Simulation summary

transition-state theory on rev-vdW-DF2//r2SCAN+rVV10 gives (benzene)(1,3-cyclohexadiene)ruthenium adsorbed on Cu<sub>2</sub>O(100) with bridging OH at an areal density of 5.6/nm², standing in for copper's native oxide (in-plane cell area 1.43 nm², pressure of the gas 10 Pa) (remark: not checked against measurements) a log10 of the equilibrium fractional coverage by the intact molecule at 250 °C, ignoring reactions of -7.3.
optB88-vdW on rev-vdW-DF2 geometries predicts that an ordered monolayer of the sulfonic acid C12H26O3S (R-SO3H → RSO3* + ½ H2, R = dodecyl) on bare Mo(110) (4.77 molecules per nm², 1 per cell) (remark: not checked against measurements; noisy by about 0.05 eV) has a Φ<sub>bare</sub> of 4.85 eV.
r2SCAN+rVV10//rev-vdW-DF2 gives CHCHN adsorbed on the Al/Ni termination of NiAl(110) (remark: the same calculation in rev-vdW-DF2 missed its lab check) a formation energy relative to CH<sub>4</sub>(g), NH<sub>3</sub>(g) and H<sub>2</sub>(g) of 3.04 eV.
LAK on r2SCAN geometries gives an O atom (bonded to 2 In and 2 Ga; 2.78 Å from the defect) at an O vacancy (charge +2; the missing O was bonded to 1 In and 2 Ga; nearest metals Ga at 2.0 Å, In at 2.4 Å, Ga at 2.5 Å, Ga at 3.4 Å and Ga at 3.7 Å) in amorphous In-Ga mixed oxide with a molar In-to-Ga ratio of 1:5 (remark: such values missed their lab check; a learned potential made the glass; the structure isn't a minimum in HSE06; includes a lasting rearrangement of the glass) a ¹⁷O NMR quadrupolar coupling parameter C_Q of -2.99 MHz.